{"compound": "low-density a-InGaZnO4 (4.75 g/cm³) with interstitial H", "system": "168-atom sample no. 7", "method": "r2SCAN", "remark": "a learned potential made the glass; not checked against measurements", "mean energy over all O sites, relative to the most stable form found (charge +1) [eV]": 1.02, "standard deviation of the energy over all O sites (charge +1) [eV]": 0.37}
{"compound": "vacant O site in amorphous In–Ga–Zn oxide (In:Ga:Zn = 3:1:1)", "system": "168-atom sample no. 7", "method": "r2SCAN", "remark": "a learned potential made the glass; not checked against measurements", "mean energy over all O sites, relative to the most stable form found (charge +2, each only locally relaxed) [eV]": 1.22, "standard deviation of the energy over all O sites (charge +2, each only locally relaxed) [eV]": 0.68}
{"compound": "interstitial H in amorphous In-Ga oxide (In:Ga = 3:1)", "system": "180-atom sample no. 6", "method": "r2SCAN", "remark": "a learned potential made the glass; not checked against measurements", "mean energy over all O sites, relative to the most stable form found (charge +1) [eV]": 0.56, "standard deviation of the energy over all O sites (charge +1) [eV]": 0.36}
{"compound": "V_O in amorphous In-Ga-O (In:Ga = 1:2 at. ratio)", "system": "180-atom sample no. 8", "method": "r2SCAN", "remark": "a learned potential made the glass; not checked against measurements", "mean energy over all O sites, relative to the most stable form found (charge +2, each only locally relaxed) [eV]": 2.27, "standard deviation of the energy over all O sites (charge +2, each only locally relaxed) [eV]": 0.87}
{"compound": "an O vacancy in amorphous In-Zn oxide (In:Zn = 2:1)", "system": "168-atom sample no. 3", "method": "r2SCAN", "remark": "a learned potential made the glass; not checked against measurements", "mean energy over all O sites, relative to the most stable form found (charge +2, each only locally relaxed) [eV]": 1.31, "standard deviation of the energy over all O sites (charge +2, each only locally relaxed) [eV]": 0.55}
{"compound": "V_O in amorphous Ga-Zn-O (Ga:Zn = 1:2 at. ratio)", "system": "156-atom sample no. 1", "method": "r2SCAN", "remark": "a learned potential made the glass; not checked against measurements", "mean energy over all O sites, relative to the most stable form found (charge +2, each only locally relaxed) [eV]": 1.73, "standard deviation of the energy over all O sites (charge +2, each only locally relaxed) [eV]": 0.84}
{"compound": "hydrogen interstitial defect in amorphous In-Ga-Zn oxide of metal composition In:Ga:Zn = 2:2:1", "system": "168-atom sample no. 4", "method": "r2SCAN", "remark": "a learned potential made the glass; not checked against measurements", "mean energy over all O sites, relative to the most stable form found (charge +1) [eV]": 0.84, "standard deviation of the energy over all O sites (charge +1) [eV]": 0.36}
{"compound": "a-Ga2O3 containing one V_O", "system": "180-atom sample no. 3", "method": "r2SCAN", "remark": "a learned potential made the glass; not checked against measurements", "mean energy over all O sites, relative to the most stable form found (charge +2, each only locally relaxed) [eV]": 1.73, "standard deviation of the energy over all O sites (charge +2, each only locally relaxed) [eV]": 0.79}
{"compound": "V_O in amorphous In-Zn-O (In:Zn = 1:5 at. ratio)", "system": "150-atom sample no. 6", "method": "r2SCAN", "remark": "a learned potential made the glass; not checked against measurements", "mean energy over all O sites, relative to the most stable form found (charge +2, each only locally relaxed) [eV]": 1.20, "standard deviation of the energy over all O sites (charge +2, each only locally relaxed) [eV]": 0.52}
{"compound": "an O vacancy in amorphous In-Ga-Zn oxide (In:Ga:Zn = 1:1:2)", "system": "162-atom sample no. 2", "method": "r2SCAN", "remark": "a learned potential made the glass; not checked against measurements", "mean energy over all O sites, relative to the most stable form found (charge +2, each only locally relaxed) [eV]": 1.83, "standard deviation of the energy over all O sites (charge +2, each only locally relaxed) [eV]": 0.73}